We ran PBEsol+D3 on Al₂Ga₄As₃P₃ (P1) and found that its harmonic average of the effective mass of holes over crystal directions is 0.248 m₀ and its energy relative to the composition-weighted average of Ga₂AlP₃ and Ga₂AlAs₃ in their Cc forms is 6.779 meV atom⁻¹.

We ran DFT (PBEsol) on SnSi₃O₈ (P2) and found that its harmonic average of the effective mass of holes over crystal directions is 1.297 m₀, its Voigt–Reuss–Hill shear modulus is 151.8 GPa, its Young's modulus (Voigt–Reuss–Hill average) is 384.0 GPa, its Γ-point frequency of the computational cell's topmost phonon branch is 864.3 cm^-1, its isotropic Poisson ratio (VRH) is 0.265 and its longitudinal wave speed c_L in a polycrystal is 9.501 km/s.

We ran DFT (PBEsol) on HfGeSi₂O₈ (C222) (remark: doubtful) and found that its harmonic average of the effective mass of holes over crystal directions is 2.908 m₀.

We ran r2SCAN meta-GGA on Cd₂Zn₃S₄Se (Cm) and found that its harmonic average of the effective mass of holes over crystal directions is 0.377 m₀ and its energy relative to the composition-weighted average of Cd₅S₄Se and Zn₅S₄Se in their Imm2 forms is 11.16 meV atom⁻¹.

When Al₄Ga₂InPAs₆ (Cm) is calculated with DFT (PBE), the harmonic average of the effective mass of holes over crystal directions is 0.175 m₀ and the energy relative to the composition-weighted average of Ga₃Al₄PAs₆ and In₃Al₄PAs₆ in their Cm forms is 4.240 meV atom⁻¹.

When HgCd₃MgTe₅ (Imm2) is calculated with DFT (PBE), the harmonic average of the effective mass of holes over crystal directions is 0.148 m₀.

When Al₂Sc₃N₅ (Immm) is calculated with DFT (PBEsol), the harmonic average of the effective mass of holes over crystal directions is 0.412 m₀.

We ran DFT (PBE) on GeSnSi₂O₈ (Pmmm) and found that its harmonic average of the effective mass of holes over crystal directions is 1.535 m₀ and its energy relative to the composition-weighted average of GeSi₃O₈ and GeSn₃O₈ in their Pmmm forms is 120.1 meV atom⁻¹.

We ran SCAN on Ta₂LiNaO₆ (R3) and found that its harmonic average of the effective mass of holes over crystal directions is 2.353 m₀.

We ran DFT (PBEsol) on TaBiInSbO₈ (Cm) and found that its harmonic average of the effective mass of holes over crystal directions is 2.301 m₀.

When AlSc₂N₃ (P2₁/m) is calculated with r2SCAN+D3(BJ)-ATM, the harmonic average of the effective mass of holes over crystal directions is 0.438 m₀.

When AgNa₃Ge₂S₆ (P1) is calculated with rSCAN (remark: doubtful), the harmonic average of the effective mass of holes over crystal directions is 1.360 m₀.

We ran DFT (PBEsol) on ZrSiC₂ (R3m) and found that its harmonic average of the effective mass of holes over crystal directions is 0.785 m₀.

When Zn₃CdMgS₅ (R3m) is calculated with DFT (PBE), the harmonic average of the effective mass of holes over crystal directions is 0.546 m₀.

We ran DFT-LDA on a two-dimensional crystal of Sn₂Ge₂S₃Te (Pm) (2 layers) (remark: doubtful: the gap is so narrow that the bands may be inverted) and found that its harmonic average of the effective mass of holes over crystal directions is 0.371 m₀.

We ran LAK on a two-dimensional crystal of Bi₃Sb₃Se₅S₄ and found that its harmonic average of the effective mass of holes over crystal directions is 1.186 m₀.